Relaxed structures from a DFT study of these cases:
- an As vacancy with added H near the interface of Al2O3 on cation-terminated In0.5Ga0.5As(001)
- an As vacancy near the interface of Al2O3 on cation-terminated In0.5Ga0.5As(001)

They can include metastable forms and reference structures, such as a clean host or a free molecule. Learned potentials proposed many of the starting structures, and made any amorphous part.

A periodic cell (Al58As47Ga28H3In28O98), relaxed in r2SCAN:
262
Lattice="11.849 0 0 0 11.7451 0 0.4268 0.5867 31.418" pbc="T T T"
In 6.517 5.63 0.026
In 0.469 0.115 0.069
Ga 9.091 3.139 0.107
O 7.881 10.597 0.149
Ga 2.673 3.306 0.258
In 11.429 6.59 0.281
In 6.128 0.049 0.481
Ga 2.896 9.15 0.847
Ga 8.97 9.265 0.866
As 4.39 4.716 1.526
As 7.654 1.798 1.663
As 10.256 4.695 1.669
As 1.69 1.649 1.832
As 1.548 7.444 1.828
As 7.532 7.449 1.754
As 10.558 10.759 1.891
As 4.416 10.592 2.009
In 5.922 3.232 3.094
In 11.888 3.181 3.128
Ga 9.021 0.334 3.229
Ga 3.092 6.043 3.195
Ga 8.874 6.043 3.256
In 5.986 8.922 3.297
In 0.073 9.078 3.328
Ga 2.998 0.301 3.405
As 1.683 4.585 4.638
As 7.638 10.494 4.62
As 4.461 1.743 4.723
As 10.31 1.795 4.722
As 7.52 4.587 4.705
As 4.327 7.533 4.734
As 10.294 7.525 4.684
As 1.683 10.494 4.806
In 6.03 0.175 6.14
In 11.925 6.058 6.131
Ga 8.943 9.017 6.14
In 11.877 0.252 6.176
Ga 3.025 3.148 6.164
Ga 8.918 3.171 6.196
In 5.952 6.068 6.186
Ga 3.013 9.001 6.237
As 1.665 1.681 7.641
As 7.593 1.655 7.64
As 10.31 4.617 7.639
As 7.556 7.567 7.616
As 4.422 10.46 7.632
As 10.297 10.478 7.616
As 4.365 4.589 7.651
As 1.644 7.506 7.655
Ga 8.949 0.183 9.11
In 5.972 3.106 9.1
In 11.906 3.139 9.127
Ga 2.993 6.02 9.125
Ga 8.916 6.087 9.072
In 11.871 8.987 9.088
Ga 3.03 11.91 9.073
In 5.958 8.979 9.152
As 4.406 1.595 10.548
As 7.549 4.617 10.544
As 1.66 10.428 10.527
As 10.321 1.636 10.581
As 1.647 4.586 10.625
As 4.373 7.45 10.594
As 10.267 7.524 10.552
As 7.572 10.464 10.58
Ga 3.06 3.044 12.006
Ga 8.934 3.155 11.984
Ga 2.949 8.891 12.004
Ga 8.901 8.969 12.033
In 11.94 11.886 12.032
In 5.947 5.993 12.131
In 11.851 6.082 12.056
In 6.01 11.93 12.085
As 4.369 10.333 13.397
As 1.694 1.612 13.481
As 7.601 1.743 13.499
As 10.295 4.548 13.501
As 10.307 10.42 13.454
As 4.321 4.48 13.554
As 7.601 7.466 13.557
As 1.541 7.55 13.573
Ga 9.09 0.297 14.829
Ga 3.018 11.78 14.815
In 5.888 8.894 14.949
In 5.979 3.152 15.044
In 0.299 3.325 14.961
Ga 9.039 6.032 15.037
In 2.288 5.443 15.129
In 11.703 8.907 15.068
As 7.628 10.548 16.116
As 4.659 1.212 16.301
As 1.544 10.531 16.317
As 10.477 1.682 16.41
As 4.319 7.28 16.403
As 7.662 4.527 16.533
As 10.428 7.277 16.72
Ga 2.919 8.938 17.528
Ga 8.858 9.011 17.506
In 6.463 6.503 17.732
Ga 1.065 5.853 17.802
In 0.385 0.473 18.001
Ga 8.977 2.873 17.956
In 6.537 11.94 18.028
Ga 3.473 1.939 18.169
O 1.579 7.716 18.272
O 7.378 8.223 18.428
O 1.662 2.12 18.559
H 3.588 6.582 18.725
O 7.959 1.53 18.905
O 4.427 3.318 18.999
H 9.728 3.729 19.009
O 3.311 9.915 18.974
O 8.785 10.227 19.083
O 4.057 0.868 19.648
O 0.861 4.764 19.628
O 3.503 6.066 19.551
Al 0.906 8.346 19.72
O 5.943 10.579 19.703
Al 4.765 4.793 19.8
O 6.148 5.881 19.788
O 11.311 9.3 19.829
Al 7.285 9.402 19.763
Al 1.236 3.066 19.995
O 11.707 11.754 19.968
Al 10.185 10.727 20.118
Al 4.145 10.883 20.093
Al 8.068 1.524 20.729
Al 4.444 2.32 20.707
O 11.859 7.138 20.701
O 11.566 2.59 20.773
O 6.338 2.261 20.917
O 2.279 8.381 20.876
O 9.645 0.599 21.096
O 2.648 3.023 21.091
Al 0.509 5.569 21.148
Al 3.167 6.932 21.089
O 7.208 8.315 21.208
O 4.814 4.096 21.419
Al 6.283 6.771 21.353
O 8.629 3.162 21.487
Al 10.913 8.492 21.473
O 9.533 9.741 21.507
Al 11.506 0.908 21.592
O 3.28 10.675 21.766
Al 10.37 3.341 21.897
Al 6.847 3.732 21.939
O 2.188 5.701 21.908
O 7.426 11.981 21.925
O 4.641 6.994 21.981
O 10.993 4.992 22.142
O 4.394 1.233 22.212
O 1.319 0.982 22.371
O 7.007 5.501 22.362
Al 2.184 9.346 22.385
Al 3.097 4.155 22.452
O 9.841 7.497 22.505
O 0.358 9.191 22.513
Al 6.077 1.123 22.64
Al 8.438 8.674 22.556
Al 9.053 11.526 22.79
Al 2.931 12.136 22.821
O 10.923 11.539 23.036
O 11.083 2.402 23.222
O 6.6 2.747 23.379
Al 10.318 6.084 23.434
O 1.641 3.827 23.604
O 2.887 8.143 23.557
O 4.186 4.821 23.717
O 8.557 10.052 23.743
Al 1.099 2.122 23.773
Al 11.874 10.343 23.841
O 8.903 1.229 23.932
Al 3.831 6.621 23.872
O 7.596 7.764 23.867
O 1.87 10.418 24.033
Al 7.325 6.054 24.057
O 9.005 5.242 24.228
O 2.85 1.355 24.346
O 6.244 0.503 24.39
O 11.774 6.42 24.404
Al 7.408 1.815 24.62
Al 1.199 5.172 24.736
O 5.311 6.874 24.76
Al 10.371 1.726 24.875
Al 2.437 9.03 25.041
Al 8.195 9 25.146
O 12.145 1.485 25.211
Al 5.098 4.67 25.241
O 6.853 4.838 25.244
O 2.641 6.024 25.249
O 11.059 9.624 25.224
O 6.385 9.597 25.43
O 9.498 7.632 25.571
Al 8.596 4.189 25.703
Al 11.425 7.831 25.689
O 10.294 3.406 25.761
Al 3.731 1.501 25.883
Al 5.43 8.213 25.929
Al 6.118 11.277 25.869
O 4.683 3.053 25.96
O 7.883 2.574 26.079
O 1.277 8.368 26.164
O 3.751 8.814 26.169
O 9.788 0.547 26.265
O 1.075 4.353 26.308
O 4.606 11.844 26.54
O 8.627 9.757 26.728
Al 10.319 10.557 26.705
Al 0.777 1.092 26.833
O 4.568 5.386 26.887
Al 2.658 5.15 27.025
O 11.184 6.611 27.034
O 2.431 1.532 27.121
Al 11.456 3.708 27.091
Al 9.417 6.695 27.062
O 6.633 7.502 27.08
O 12.13 11.218 27.056
O 6.98 12.105 27.216
O 8.778 5.077 27.252
Al 8.503 1.313 27.372
Al 2.629 8.149 27.556
Al 4.894 3.692 27.733
O 11.58 2.107 27.857
O 1.954 6.507 27.966
Al 5.647 6.357 28.109
Al 7.671 8.87 28.055
O 3.142 3.852 28.205
O 10.86 9.481 28.209
O 4.215 7.608 28.336
O 6.314 4.638 28.447
Al 12.146 6.247 28.44
O 6.092 9.729 28.449
Al 5.449 12.147 28.371
O 4.942 2.127 28.474
O 8.859 2.699 28.534
O 8.901 7.492 28.48
Al 0.397 10.451 28.612
Al 8.057 4.246 28.717
O 11.788 4.534 28.685
O 1.996 9.564 28.655
Al 3.109 1.99 28.767
O 9.264 12.078 28.822
Al 10.586 1.448 29.223
O 3.743 11.932 29.152
Al 5.213 8.58 29.42
Al 10.03 8.504 29.47
O 8.477 9.534 29.531
O 6.183 7.116 29.743
O 11.474 7.219 29.675
O 11.773 11.802 29.71
Al 3.05 10.497 29.755
Al 8.106 11.19 29.805
O 6.546 12.054 29.841
O 1.732 2.157 29.905
Al 0.655 3.563 30.029
O 8.335 4.76 30.435
O 10.908 2.703 30.565
O 4.183 9.379 30.569
H 4.118 3.232 30.689
O 1.509 4.667 31.082
O 10.462 8.804 31.199
O 2.138 10.773 31.23

A periodic cell (Al58As47Ga28H3In28O98, charge -2), relaxed in r2SCAN:
262
Lattice="11.849 0 0 0 11.7451 0 0.4268 0.5867 31.418" pbc="T T T"
In 6.538 5.63 0.032
In 0.475 0.128 0.064
Ga 9.111 3.143 0.109
O 7.864 10.589 0.139
Ga 2.673 3.333 0.263
In 11.452 6.598 0.28
In 6.138 0.077 0.465
Ga 2.914 9.191 0.859
Ga 8.979 9.278 0.851
As 4.383 4.772 1.527
As 7.648 1.834 1.66
As 10.253 4.729 1.671
As 1.673 1.692 1.836
As 1.549 7.497 1.835
As 7.526 7.486 1.75
As 10.543 10.801 1.878
As 4.417 10.658 2.011
In 11.889 3.24 3.143
In 5.918 3.291 3.091
Ga 9.017 0.387 3.229
Ga 3.099 6.116 3.203
Ga 8.876 6.1 3.255
In 5.992 8.988 3.294
In 0.072 9.143 3.324
Ga 2.997 0.373 3.408
As 1.672 4.679 4.634
As 7.621 10.576 4.623
As 4.447 1.83 4.723
As 10.291 1.865 4.722
As 7.506 4.663 4.698
As 4.321 7.628 4.74
As 10.283 7.605 4.676
As 1.668 10.58 4.799
In 11.923 6.165 6.138
Ga 8.939 9.11 6.138
In 6.02 0.277 6.151
In 11.872 0.343 6.186
Ga 3.017 3.26 6.16
Ga 8.901 3.26 6.199
In 5.956 6.167 6.19
Ga 3.005 9.117 6.247
As 1.643 1.816 7.622
As 4.346 4.712 7.643
As 10.294 4.727 7.619
As 7.556 7.675 7.612
As 4.389 10.603 7.643
As 10.276 10.582 7.614
As 7.558 1.775 7.652
As 1.618 7.646 7.657
Ga 3.003 0.345 9.095
Ga 8.932 0.306 9.11
In 5.942 3.248 9.129
In 11.879 3.261 9.125
Ga 2.982 6.17 9.116
Ga 8.925 6.203 9.083
In 5.952 9.112 9.128
In 11.855 9.127 9.126
As 7.54 4.76 10.542
As 1.592 10.661 10.527
As 4.343 1.794 10.595
As 10.288 1.777 10.572
As 1.617 4.736 10.589
As 4.353 7.615 10.563
As 10.289 7.617 10.58
As 7.55 10.596 10.557
Ga 2.932 9.126 11.921
Ga 8.912 3.291 12.001
Ga 8.889 9.089 12.006
In 5.995 0.355 12.057
In 11.914 0.386 12.121
Ga 2.962 3.264 12.081
In 5.941 6.168 12.11
In 11.878 6.165 12.132
As 4.315 10.561 13.337
As 10.222 10.594 13.421
As 7.568 1.878 13.498
As 10.269 4.653 13.541
As 7.558 7.659 13.534
As 1.598 7.77 13.48
As 1.555 1.944 13.62
As 4.302 4.728 13.562
Ga 2.994 0.305 14.771
Ga 8.93 0.339 14.908
In 5.931 9.227 14.89
Ga 8.965 6.158 15.014
Ga 2.906 6.291 14.988
In 11.654 9.059 14.961
In 5.894 3.236 15.05
In 11.765 3.398 15.362
As 1.552 10.633 16.176
As 4.528 1.387 16.331
As 4.496 7.638 16.346
As 7.444 10.773 16.31
As 10.348 1.491 16.542
As 7.643 4.559 16.507
As 10.376 7.454 16.607
In 1.852 4.766 16.814
H 0.762 7.649 17.448
Ga 2.936 9.109 17.446
Ga 8.764 9.085 17.43
Ga 3.187 2.798 17.755
In 6.373 6.444 17.764
Ga 8.884 2.771 18.007
In 0.5 0.371 18.06
O 1.501 7.826 18.064
In 6.124 12.083 18.304
O 7.406 8.123 18.369
O 1.762 1.891 18.718
O 7.861 1.459 18.959
O 4.534 3.191 19.023
H 9.6 3.685 19.034
O 3.065 9.96 19.002
O 8.776 10.113 19.106
O 3.597 5.971 19.462
O 4.437 0.643 19.648
O 0.907 4.515 19.701
Al 0.943 8.21 19.688
Al 7.288 9.241 19.743
O 5.851 10.233 19.726
Al 4.747 4.74 19.783
O 6.229 5.752 19.793
O 11.332 9.15 19.805
O 11.713 11.591 19.98
Al 1.269 2.88 20.089
Al 10.192 10.575 20.107
Al 4.135 10.712 20.124
Al 4.471 2.166 20.624
O 11.913 7.005 20.682
Al 8.082 1.428 20.765
O 11.562 2.403 20.821
O 2.324 8.225 20.823
Al 3.243 6.75 20.93
O 6.354 2.136 20.976
O 9.645 0.463 21.101
O 2.724 2.851 21.135
Al 0.589 5.426 21.104
O 7.275 8.167 21.201
Al 6.3 6.658 21.339
O 4.878 3.999 21.413
Al 10.953 8.349 21.449
O 8.648 3.056 21.515
O 9.586 9.601 21.511
Al 11.511 0.741 21.575
O 3.26 10.556 21.775
Al 10.394 3.23 21.905
Al 6.795 3.65 21.931
O 2.256 5.612 21.934
O 4.657 6.921 21.975
O 7.434 11.879 21.962
O 11.053 4.876 22.132
O 4.388 1.114 22.227
Al 2.205 9.192 22.338
O 1.308 0.865 22.397
Al 3.17 4.048 22.426
O 7.039 5.409 22.367
O 9.878 7.373 22.513
Al 8.479 8.558 22.547
O 0.386 9.079 22.499
Al 6.073 1.052 22.631
Al 9.057 11.438 22.801
Al 2.931 12.026 22.839
O 10.928 11.444 23.049
O 11.086 2.366 23.291
O 6.605 2.681 23.398
Al 10.386 5.953 23.403
O 1.683 3.729 23.603
O 2.901 8.068 23.566
O 4.226 4.744 23.7
Al 3.854 6.543 23.75
O 8.578 9.95 23.734
Al 1.099 2.042 23.769
Al 11.903 10.245 23.821
O 7.607 7.673 23.879
O 8.919 1.135 23.962
Al 7.421 5.95 24.025
O 1.876 10.337 24.043
O 9.066 5.148 24.235
O 2.854 1.268 24.363
O 11.802 6.333 24.415
O 6.252 12.185 24.41
Al 7.421 1.749 24.614
Al 1.243 5.081 24.709
O 5.263 6.787 24.775
Al 10.387 1.67 24.888
Al 2.451 8.953 25.034
Al 8.2 8.924 25.14
O 12.159 1.428 25.233
Al 5.108 4.72 25.243
O 2.674 5.929 25.247
O 11.081 9.551 25.224
O 6.884 4.813 25.26
O 6.385 9.537 25.433
O 9.502 7.574 25.584
Al 8.609 4.127 25.719
Al 11.44 7.752 25.674
O 10.292 3.337 25.807
Al 3.748 1.486 25.874
Al 5.424 8.143 25.901
Al 6.127 11.223 25.881
O 4.677 3.062 25.97
O 7.885 2.513 26.085
O 1.291 8.3 26.169
O 3.758 8.769 26.187
O 9.806 0.491 26.295
O 1.082 4.3 26.308
O 4.628 11.833 26.563
O 8.633 9.703 26.722
Al 10.337 10.495 26.689
Al 0.796 1.044 26.842
O 4.579 5.378 26.928
Al 2.663 5.116 27.004
O 11.188 6.569 27.047
O 2.447 1.505 27.126
Al 11.476 3.659 27.095
Al 9.424 6.65 27.072
O 6.613 7.474 27.098
O 12.15 11.169 27.065
O 6.996 12.049 27.236
O 8.784 5.034 27.265
Al 8.513 1.268 27.376
Al 2.633 8.112 27.564
Al 4.899 3.679 27.731
O 11.607 2.066 27.881
O 1.963 6.466 27.974
Al 5.638 6.338 28.137
Al 7.669 8.833 28.052
O 3.142 3.827 28.212
O 10.86 9.453 28.22
Al 12.156 6.213 28.445
O 4.201 7.589 28.389
Al 5.447 12.135 28.359
O 4.952 2.117 28.487
O 6.32 4.616 28.476
O 8.902 7.455 28.488
O 6.107 9.71 28.475
O 8.868 2.664 28.552
Al 0.395 10.424 28.627
Al 8.062 4.216 28.724
O 11.79 4.502 28.688
O 1.994 9.533 28.678
Al 3.117 1.978 28.76
O 9.259 12.052 28.848
Al 10.578 1.428 29.228
O 3.744 11.918 29.154
Al 5.215 8.571 29.439
Al 10.029 8.477 29.471
O 8.476 9.5 29.536
O 11.477 7.189 29.681
O 11.775 11.782 29.722
O 6.191 7.109 29.762
Al 3.051 10.485 29.756
Al 8.082 11.156 29.792
O 6.534 12.042 29.842
O 1.755 2.149 29.924
Al 0.666 3.548 30.027
O 8.352 4.753 30.439
O 10.921 2.689 30.578
O 4.195 9.388 30.59
H 4.14 3.269 30.713
O 1.505 4.675 31.073
O 10.476 8.804 31.196
O 2.147 10.79 31.234

A periodic cell (Al58As47Ga28H3In28O98, charge -2), relaxed in r2SCAN:
262
Lattice="11.849 0 0 0 11.7451 0 0.4268 0.5867 31.418" pbc="T T T"
In 6.53 5.652 0.028
In 0.498 0.118 0.087
Ga 9.1 3.147 0.095
O 7.877 10.595 0.144
Ga 2.685 3.338 0.268
In 11.44 6.615 0.282
In 6.143 0.079 0.47
Ga 2.927 9.181 0.858
Ga 8.985 9.284 0.865
As 4.39 4.78 1.524
As 7.653 1.841 1.656
As 10.254 4.73 1.661
As 1.687 1.7 1.843
As 1.552 7.498 1.833
As 7.531 7.494 1.755
As 10.555 10.804 1.885
As 4.422 10.657 2.01
In 0.05 3.254 3.145
In 5.931 3.304 3.093
Ga 9.029 0.399 3.232
Ga 3.106 6.122 3.206
Ga 8.886 6.106 3.256
In 6.004 9.001 3.305
In 0.09 9.148 3.335
Ga 3.012 0.38 3.416
As 1.684 4.69 4.638
As 7.636 10.591 4.627
As 4.463 1.841 4.725
As 10.303 1.877 4.722
As 7.518 4.674 4.702
As 4.331 7.633 4.739
As 10.295 7.612 4.678
As 1.683 10.589 4.807
In 0.091 6.181 6.149
Ga 8.958 9.126 6.144
In 6.04 0.295 6.162
In 11.887 0.358 6.193
Ga 3.034 3.273 6.167
Ga 8.918 3.273 6.206
In 5.97 6.181 6.198
Ga 3.024 9.125 6.256
As 1.66 1.831 7.625
As 10.318 4.735 7.623
As 7.575 7.692 7.613
As 4.409 10.614 7.646
As 10.293 10.6 7.621
As 7.579 1.793 7.662
As 4.363 4.726 7.651
As 1.633 7.664 7.67
Ga 8.956 0.328 9.128
Ga 3.022 0.358 9.096
In 5.967 3.27 9.145
In 11.902 3.272 9.143
Ga 2.998 6.182 9.13
Ga 8.953 6.223 9.081
In 5.981 9.135 9.139
In 11.882 9.162 9.144
As 7.581 4.781 10.543
As 4.365 1.8 10.591
As 10.314 1.791 10.597
As 1.64 4.743 10.606
As 4.366 7.647 10.561
As 10.312 7.642 10.575
As 7.578 10.616 10.574
As 1.603 10.71 10.55
Ga 2.947 9.165 11.924
Ga 8.958 3.328 12.028
Ga 8.934 9.117 12.024
In 6.014 0.375 12.07
Ga 2.975 3.241 12.092
In 5.981 6.21 12.084
In 11.887 6.184 12.132
In 11.935 0.428 12.189
As 4.323 10.598 13.356
As 7.606 1.891 13.5
As 4.375 4.71 13.501
As 7.58 7.692 13.526
As 1.623 7.789 13.463
As 10.285 10.574 13.475
As 10.324 4.672 13.581
As 1.563 2 13.703
Ga 2.981 0.306 14.819
Ga 2.99 6.269 14.845
Ga 8.992 0.371 14.911
In 5.971 9.278 14.885
Ga 8.999 6.2 15.006
In 5.928 3.242 15.05
In 11.714 9.024 15.057
In 11.935 3.659 15.535
As 4.56 7.605 16.258
As 1.63 10.554 16.26
As 7.459 10.84 16.306
As 4.456 1.502 16.36
As 10.421 1.594 16.496
As 7.687 4.551 16.506
As 10.366 7.436 16.657
In 2.009 5.353 17.061
Ga 8.742 9.091 17.389
Ga 2.898 8.844 17.504
Ga 3.099 3.003 17.727
In 6.403 6.438 17.723
In 0.464 0.371 17.992
Ga 8.908 2.779 17.988
O 1.607 7.517 18.031
In 6.084 0.393 18.273
O 7.383 8.141 18.354
O 1.673 1.982 18.649
O 7.859 1.498 18.956
O 4.508 3.18 19.022
H 9.672 3.687 19.022
O 3.219 9.787 18.987
O 8.798 10.11 19.074
H 11.788 4.474 19.25
O 3.514 5.87 19.475
Al 0.908 8.044 19.527
O 4.371 0.624 19.637
Al 7.304 9.261 19.723
O 0.748 4.47 19.788
Al 4.747 4.718 19.784
O 6.188 5.767 19.778
O 11.382 9.108 19.761
O 5.913 10.309 19.75
O 11.704 11.595 19.96
Al 1.243 2.737 20.145
Al 10.223 10.528 20.057
Al 4.161 10.676 20.097
Al 4.452 2.139 20.596
O 11.837 6.913 20.618
Al 8.058 1.419 20.755
O 11.512 2.403 20.849
O 2.224 8.155 20.794
Al 3.211 6.739 20.903
O 6.323 2.125 20.97
O 9.627 0.459 21.107
O 2.685 2.88 21.115
O 7.269 8.167 21.183
Al 0.545 5.448 21.284
Al 6.284 6.667 21.321
O 4.848 3.981 21.42
Al 10.967 8.321 21.401
O 8.611 3.052 21.53
O 9.608 9.561 21.456
Al 11.472 0.707 21.566
O 3.238 10.523 21.744
Al 6.762 3.644 21.937
O 2.222 5.577 21.916
O 4.624 6.908 21.945
Al 10.338 3.204 21.963
O 7.417 11.893 21.975
O 4.345 1.108 22.222
O 11.002 4.854 22.203
Al 2.173 9.156 22.273
O 1.293 0.88 22.362
Al 3.174 4.03 22.431
O 6.993 5.411 22.369
O 9.886 7.361 22.496
Al 8.492 8.548 22.513
O 0.366 9.037 22.498
Al 6.036 1.046 22.628
Al 9.043 11.455 22.796
Al 2.898 11.978 22.833
O 10.922 11.427 23.035
O 11.07 2.356 23.321
O 6.567 2.673 23.399
Al 10.322 5.973 23.462
O 2.88 8.055 23.533
O 1.671 3.718 23.596
O 4.211 4.745 23.7
O 8.593 9.945 23.696
Al 1.084 2.023 23.774
Al 3.857 6.549 23.751
Al 11.885 10.218 23.801
O 7.621 7.677 23.859
O 8.912 1.133 23.967
Al 7.328 5.968 24.042
O 1.864 10.344 24.009
O 8.999 5.153 24.251
O 2.826 1.241 24.359
O 11.792 6.32 24.413
O 6.232 12.18 24.408
Al 7.404 1.741 24.604
Al 1.232 5.07 24.717
O 5.299 6.805 24.724
Al 10.369 1.675 24.919
Al 2.447 8.956 24.997
Al 8.21 8.928 25.11
O 12.146 1.428 25.244
Al 5.08 4.656 25.243
O 2.664 5.929 25.234
O 11.077 9.551 25.221
O 6.84 4.793 25.268
O 6.395 9.541 25.41
O 9.516 7.565 25.558
Al 8.573 4.129 25.728
Al 11.442 7.754 25.674
O 10.274 3.35 25.822
Al 3.728 1.452 25.872
Al 5.432 8.15 25.876
Al 6.125 11.218 25.883
O 4.65 3.029 25.97
O 7.872 2.506 26.069
O 1.294 8.304 26.145
O 3.759 8.757 26.146
O 9.796 0.495 26.308
O 1.077 4.29 26.31
O 4.62 11.812 26.562
O 8.635 9.698 26.698
Al 10.334 10.498 26.685
Al 0.789 1.039 26.848
O 4.562 5.365 26.901
Al 2.655 5.11 27.007
O 11.185 6.569 27.046
O 2.44 1.491 27.131
Al 11.467 3.657 27.106
Al 9.418 6.654 27.06
O 6.609 7.47 27.072
O 12.144 11.164 27.063
O 6.993 12.046 27.237
O 8.752 5.052 27.262
Al 8.5 1.285 27.391
Al 2.633 8.109 27.537
Al 4.884 3.668 27.736
O 11.597 2.059 27.885
O 1.954 6.468 27.959
Al 7.661 8.843 28.032
Al 5.627 6.339 28.115
O 3.133 3.821 28.212
O 10.854 9.452 28.211
Al 12.15 6.216 28.449
O 4.198 7.585 28.36
O 6.085 9.71 28.435
Al 5.446 12.12 28.365
O 4.947 2.105 28.486
O 8.789 2.682 28.542
O 6.287 4.625 28.474
O 8.895 7.469 28.47
Al 0.401 10.405 28.618
Al 8.029 4.236 28.727
O 11.791 4.502 28.691
O 1.999 9.523 28.661
Al 3.113 1.964 28.766
O 9.27 12.074 28.864
O 3.741 11.908 29.154
Al 10.63 1.384 29.253
Al 5.21 8.57 29.416
Al 10.016 8.484 29.464
O 8.463 9.515 29.514
O 6.191 7.116 29.739
O 11.468 7.197 29.678
O 11.802 11.757 29.727
Al 3.049 10.473 29.753
Al 8.094 11.169 29.803
O 6.533 12.027 29.845
O 1.747 2.137 29.921
Al 0.668 3.545 30.033
O 8.34 4.774 30.435
O 10.919 2.681 30.569
O 4.196 9.376 30.577
H 4.137 3.262 30.708
O 1.515 4.671 31.068
O 10.465 8.817 31.185
O 2.152 10.775 31.232
